Simulation summary

Within PW91, Ti3AlC2 (P63/mmc) is found to have a N(E) within ~0.4 eV of E$_F$ of 0.325 states/eV per atom. Within PBE+D3(BJ), I substituting for Se (site 1 of 4) in Pt3Se4Te2 (P3m1) (1 in 16) is found to have a N(E) within ~0.4 eV of E$_F$ of 0.341 states/eV per atom. Li substituting for Be (site 3 of 3) in Be5Fe2Al4 (C2/m) (1 in 15) was studied in vdW-DF-cx, where its N(E) within ~0.4 eV of E$_F$ equals 0.395 states/eV per atom. Neutral Cu at an interstitial site in tetragonal barium ferroniobate (Ba$_2$FeNbO$_6$) (P4/mmm, No. 123) (30-atom simulation cell) was studied in r2SCAN+rVV10 (remark: not the ground state), where its N(E) within ~0.4 eV of E$_F$ equals 0.171 states/eV per atom, its DOS spin polarization near E$_F$ equals -56.13 %, its total spin magnetic moment of the cell equals 13.61 Bohr magnetons and its largest atomic spin magnetic moment equals 3.684 Bohr magnetons. Within r2SCAN, monoclinic GeSi$_3$C$_3$Sn (Pm, No. 6) is found to have a N(E) within ~0.4 eV of E$_F$ of 0.070 states/eV per atom. Substitutional N on the O site in tetragonal ruthenium oxide (RuO$_2$) (P4$_2$/mnm, No. 136) (1 in every 16 substituted) was studied in LAK, where its N(E) within ~0.4 eV of E$_F$ equals 0.554 states/eV per atom. Within r2SCAN, cubic AgSn$_2$ (Fm$\bar{3}$m, No. 225) is found to have a N(E) within ~0.4 eV of E$_F$ of 0.467 states/eV per atom. Within PW91, L10 CuPd (P4/mmm, No. 123) (remark: doubtful) is found to have a N(E) within ~0.4 eV of E$_F$ of 0.625 states/eV per atom. Substitutional As on the Te site (site 4 of 4) in a sheet of ordered W$_{0.5}$Mo$_{0.5}$Te$_2$ (As doping level: 12.5%) was studied in r2SCAN, where its N(E) within ~0.4 eV of E$_F$ equals 0.306 states/eV per atom. Within r2SCAN, a neutral Al vacancy in tetragonal IrCoAl$_4$ (P4/mmm, No. 123) (24-atom simulation cell) is found to have a N(E) within ~0.4 eV of E$_F$ of 0.338 states/eV per atom. CrFe3 (Fm-3m) was studied in PBE (remark: doubtful), where its N(E) within ~0.4 eV of E$_F$ equals 1.083 states/eV per atom, its DOS spin polarization near E$_F$ equals 10.10 %, its largest atomic spin magnetic moment equals 2.316 Bohr magnetons, its intraband plasma frequency ω$_p$ (isotropic average) equals 4.509 eV, its direction-averaged ρλ equals 7.442 10⁻¹⁶ Ω m² and its ΔH$_{mix}$ from the Im$\bar{3}$m end members Cr and Fe equals 59.54 meV/atom. Substitutional Mo on the Hf site in rhombohedral TiHfCN (R3m, No. 160) (1 in every 7 substituted) was studied in PBEsol, where its N(E) within ~0.4 eV of E$_F$ equals 0.275 states/eV per atom. Within vdW-DF-cx, WMoCSi (P3m1) is found to have a N(E) within ~0.4 eV of E$_F$ of 0.442 states/eV per atom. Substitutional S on the B site in tetragonal iron hemiboride (Fe$_2$B) (I4/mcm, No. 140) (1 in every 8 substituted) was studied in PBEsol, where its N(E) within ~0.4 eV of E$_F$ equals 0.875 states/eV per atom, its DOS spin polarization near E$_F$ equals -12.76 %, its total spin magnetic moment of the cell equals 26.35 Bohr magnetons and its largest atomic spin magnetic moment equals 1.767 Bohr magnetons. RbKBi4 (I-4m2) was studied in PBE+D4, where its N(E) within ~0.4 eV of E$_F$ equals 0.513 states/eV per atom. Within LDA, substitutional Sb on the Ge site in rhombohedral ordered Sn$_{0.5}$Ge$_{0.25}$Si$_{0.25}$ (R3m, No. 160) (Sb doping level: 14.3%) is found to have a N(E) within ~0.4 eV of E$_F$ of 0.236 states/eV per atom.